PET-OMAD-S (machine-learned potential) gives the (100) surface of intermetallic TiTaW4 [#65] (8.9 Å thin film) a surface energy per unit area of 3.06 J/m². MS0 gives the (10-11) surface of strontium sulfide (Sr4S3) [#166] (7.3 Å thin film) (remark: doubtful: it includes the strain energy of another functional's geometry) a surface energy per unit area of 0.86 J/m².